Simulation summary

Ta2W3C2N3 (P3m1) | SOGGA11 | V/N: 11 Å³/atom